35 nm of Si with 2.6×10²⁰ cm⁻³ P on 2×10¹⁷ cm⁻³ B, after 0.0036 s at 1250 °C; PBEsol; sheet rho 159 Ω/sq; electrically active surface concentration 25.2 10¹⁹ cm⁻³